Computed values

When LiBaSr$_3$B$_3$N$_6$ (space group #166) is calculated with DFT (LDA) (remark: doubtful: it includes the strain energy of another functional's geometry), the E$_f$ is -1.49 eV/atom.
When a (0001) slab of Ba$_2$NiF$_6$ (thickness ≈ 9 Å, indices referred to the ordered cell) is calculated with DFT-PBEsol (remark: doubtful), the z$_{max}$ − z$_{min}$ of the atomic positions is 6.660 Å.
When a (10$\bar{1}$0) slab of AuCu$_2$InSn$_4$ (space group #164) (slab thickness = 11.3 Å) is calculated with r2SCAN+SOC, the D(E) averaged from about 0.2 eV below to about 0.2 eV above E$_F$ is 0.334 states/eV per atom.
We ran PET-OMat-S (machine-learned potential) on GaAl$_3$SbPAs$_2$ (space group #38) and found that its G$_{Hill}$ is 36.35 GPa, its Young's modulus (Voigt–Reuss–Hill average) is 91.35 GPa, its maximum zone-centre vibrational frequency of the computational cell is 382.2 cm^-1, its E$_{mix}$ (ref. GaAl$_3$P$_2$As$_2$ and GaAl$_3$Sb$_2$As$_2$, both Amm2) is 11.80 meV per atom, its VRH Poisson's ratio is 0.256 and its H$_V$ (empirical estimate) is 5.490 GPa.
When Mg2Cd3SSe4 (space group Cm) is calculated with DFT-PBEsol, the calculated electronic band gap is 1.00 eV.
When a neutral Se-on-In antisite defect in a sheet of InSb$_2$Se (supercell size: 36 atoms) is calculated with DFT-PBEsol, the D(E) averaged from about 0.4 eV below to about 0.4 eV above E$_F$ is 0.395 states/eV per atom.
When a (100) slab of Pd$_8$SbP$_2$ (space group #12) (slab thickness = 3.5 Å) is calculated with HSEsol (remark: doubtful: the k-mesh, or the interpolation on it, may be too coarse), the E$_{vac}$ − E$_F$ is 4.84 eV.
When a (10$\bar{1}$0) slab of AuBi$_2$Sb (space group #166) (slab thickness = 5.0 Å) is calculated with EV93, the D(E) averaged from about 0.2 eV below to about 0.2 eV above E$_F$ is 0.251 states/eV per atom.
We ran PET-OMAD-S (machine-learned potential) on LiAgSc$_2$Se$_4$ (space group #82) and found that its G$_{Hill}$ is 8.42 GPa, its Young's modulus (Voigt–Reuss–Hill average) is 23.60 GPa, its c$_{11}$ is 46.68 GPa, its c$_{12}$ is 34.79 GPa, its c$_{13}$ is 36.60 GPa and its c$_{33}$ is 49.92 GPa.
When Te substituting for Al in chalcopyrite CuAlSe2 (space group I-42d) (1 in 8) is calculated with DFT-r2SCAN, the substitution energy is 4.10 eV.
We ran vdW-DF3-opt1 on Cu2Te (space group Cmcm) and found that its D(E) averaged from about 0.2 eV below to about 0.2 eV above E$_F$ is 0.421 states/eV per atom.
We ran r2SCAN+SOC on a (101) slab of Zr$_4$CuAs (space group #124) (slab thickness = 8.3 Å) and found that its E$_{vac}$ − E$_F$ is 3.53 eV.
We ran HISS+SOC on a (001) slab of YMoN$_3$ (space group #15) (slab thickness = 8.6 Å) and found that its electron affinity (EA) is 3.93 eV.
When a (110) slab of HfCrRuAl (space group #216) (slab thickness = 6.6 Å) is calculated with AM05, the highest spin magnetic moment among all atomic sites is 3.201 μB.
When Rb$_2$KCu$_3$As$_2$ (space group #166) is calculated with r2SCAN+D3(BJ) (remark: doubtful: it includes the strain energy of another functional's geometry), the E$_f$ is -0.33 eV/atom.
We ran DFT-HSE06 on the (10-10) surface of SrIrZn2 (space group P63/mmc) (3.7 Å film) and found that its calculated electronic band gap is 0.00 eV.
When a neutral Zn vacancy (next to 1 Co, 1 Mg and 12 Zn) in MgCoZn11 (space group P-1) (26-atom cell) is calculated with DFT-r2SCAN (remark: doubtful: a label or description may not fit the structure that was computed), the D(E) averaged from about 0.4 eV below to about 0.4 eV above E$_F$ is 0.314 states/eV per atom.
When a (100) slab of ScMnRuSi$_2$ (space group #119) (slab thickness = 5.8 Å) is calculated with HSEsol (remark: doubtful: it includes the strain energy of another functional's geometry), the E$_{surf}$ is 2.23 J m⁻².
We ran OFR2 on a neutral Kr interstitial in Y$_2$PtPd$_5$ (space group #55) (32-atom supercell, referenced to the pure elements) (remark: doubtful: it includes the strain energy of another functional's geometry) and found that its defect formation enthalpy ΔH$_f$ is 8.35 eV.
We ran DFT-PBEsol on the (100) surface plane of tetragonal neodymium nickel phosphide NdNi2P2 (space group I4/mmm, tetragonal) (3.9 Å film) and found that its net magnetic moment μ is 0.72 Bohr magnetons per atom.
When Ni$_4$Au$_2$CuAg$_2$ (space group #12) is calculated with MACE-MPA-0 (machine-learned potential), the E$_f$ is 0.14 eV/atom.
When substitutional Pb on the Tl site in pyrochlore Tl$_2$Pt$_2$O$_7$ (1 in every 8 substituted) is calculated with DFT-HSE06 (remark: doubtful: it includes the strain energy of another functional's geometry), the substitution energy is 0.15 eV.
When the (11-20) surface of CaTiSb2 (space group R3m) (6.0 Å film) is calculated with MGGAC, the calculated electronic band gap is 0.30 eV.
When a neutral K vacancy (14-fold site) in K5AgO2Cl2 (space group Cmmm) (30-atom cell) is calculated with DFT-PBEsol, the total spin moment m$_s$ of the cell is 1 μB and the highest spin magnetic moment among all atomic sites is 0.151 μB.